| compound | system | theory | remark | result |
|---|---|---|---|---|
| Al(C2H5)Cp adsorbed on Al/Sc-terminated Al3Sc(111) | - | rev-vdW-DF2 | this method missed its lab check; some starts fell apart, so it may be short-lived | formation energy (against Al(s), CH4(g) and H2(g)) 6.03 eV |
| BHF adsorbed on Rh(111) | - | rev-vdW-DF2 | this method missed its lab check; some starts fell apart, so it may be short-lived | formation energy (against BH3(g), HF(g) and H2(g)) -2.21 eV |
| interstitial H near SiO₂ on polar GaN faces | 2.2 Å into the GaN from interface 2, the N face, (000-1), of GaN against SiO2, bonded to 1 N at charge +1, bonded to 3 Ga at charge -1, Fermi level at the VBM of GaN, against H2 molecules | hybrid DFT (HSE06) | one site in one model; not checked against measurements | formation energy (charge +1) -1.53 eV; formation energy (charge 0) 2.90 eV; formation energy (charge -1) 4.58 eV |
| CH₃O adsorbed on the Ru(0001) surface | - | RPBE//rev-vdW-DF2 | the same calculation in rev-vdW-DF2 missed its lab check | formation energy (against CH4(g), H2O(g) and H2(g)) 1.18 eV |
| NH₂ adsorbed on the W(110) surface | - | rev-vdW-DF2 | this method missed its lab check | formation energy (against NH3(g) and H2(g)) -1.36 eV |
| N occupying the oxygen site in amorphous 1:4:1 In-Ga-Zn oxide | at an O site originally bonded to Ga at 1.83 Å, Ga at 1.87 Å, Ga at 1.97 Å, Fermi level at the conduction band minimum, against ½N2 and ½O2 | HSE06 (relaxed in HSE06) | a learned potential made the glass; not checked against measurements, and a related check on crystals missed; one site in one model | formation energy (charge +1) 6.19 eV; formation energy (charge 0) 4.88 eV; formation energy (charge -1) 3.50 eV |
| Ti(N(CH3)2)Cp adsorbed on Al-terminated Al3Ti(110) | - | optB88-vdW//rev-vdW-DF2 | the same calculation in rev-vdW-DF2 missed its lab check | formation energy (against Ti(s), CH4(g), NH3(g) and H2(g)) 4.62 eV |
| N on O's site in amorphous In-Ga oxide (In:Ga = 1:5) | at an O site originally bonded to Ga at 1.84 Å, Ga at 1.84 Å, Ga at 1.92 Å, Fermi level at the conduction band minimum, against ½N2 and ½O2 | HSE06 (relaxed in HSE06) | a learned potential made the glass; not checked against measurements, and a related check on crystals missed; one site in one model | formation energy (charge 0) 4.28 eV; formation energy (charge -1) 3.06 eV |
| oxygen interstitial (O_i) in amorphous In-Zn oxide with In:Zn = 5:1 | at a site where it rests at charge 0 as a peroxide ion, with O bonded to In at 2.16 Å, In at 2.24 Å, and O bonded to In at 2.16 Å, In at 2.28 Å, Fermi level at the conduction band minimum, against ½O2 | DD-PBE0 | a learned potential made the glass; not checked against measurements, and a related check on crystals missed; one site in one model | formation energy (charge 0) 0.59 eV |
| Cp adsorbed on Si-terminated NbSi2(10-12) | - | RPBE//rev-vdW-DF2 | the same calculation in rev-vdW-DF2 missed its lab check | formation energy (against CH4(g) and H2(g)) 6.54 eV |
| Ta(HN(CH3)2)(N(CH3)2)3(NH) adsorbed on N-terminated ε-TaN(10-11) | - | rev-vdW-DF2 | this method missed its lab check | formation energy (against Ta(s), CH4(g), NH3(g) and H2(g)) 2.22 eV |
| self-trapped holes (a peroxide at charge +2) in amorphous In-Ga oxide (In:Ga = 1:2) | on atoms within a few Å of an O site at the top of the valence band, originally bonded to Ga at 1.81 Å, Ga at 1.86 Å, Fermi level at the conduction band minimum, against the perfect film | DFT (r2SCAN) | a learned potential made the glass; not checked against measurements, and a related check on crystals missed; a single hole may be bound too weakly; one site in one model; the holes would rather be in the valence band | formation energy (charge +1) 1.77 eV |
| atomic Al adsorbed on Al/Ni-terminated NiAl(110) precovered with 6.4 O per nm² | 0.94 nm² cell | RPBE//rev-vdW-DF2 | the same calculation in rev-vdW-DF2 missed its lab check on clean surfaces; the search may have missed a lower arrangement of the layer | formation energy (against Al(s)) -0.29 eV; change in adsorption energy from the clean surface (positive if weaker) -0.62 eV |
| interstitial O in amorphous InGaZnO4 of low density (4.75 g/cm³) | at a site where it rests at charge 0 as a peroxide ion, with O bonded to Ga at 1.90 Å, In at 2.28 Å, and O bonded to Zn at 2.15 Å, In at 2.25 Å, In at 2.26 Å, Fermi level at the conduction band minimum, against ½O2 | DFT (r2SCAN) | a learned potential made the glass; not checked against measurements, and a related check on crystals missed; one site in one model; includes a lasting rearrangement of the glass | formation energy (charge -2) -1.21 eV |
| SiClF2 adsorbed on Si-terminated NiSi2(111) | - | r²SCAN+rVV10//rev-vdW-DF2 | the same calculation in rev-vdW-DF2 missed its lab check | formation energy (against HF(g), SiH4(g), HCl(g) and H2(g)) -4.31 eV |
| CH₃CC on Al-terminated gamma-TiAl(110) | - | optB88-vdW//rev-vdW-DF2 | the same calculation in rev-vdW-DF2 missed its lab check | formation energy (against CH4(g) and H2(g)) 2.56 eV |